First-principles data

Compound  Space group  Method  Hole eff. mass (directional harmonic avg.) [m_e]
B2NP  P3m1  WC  0.324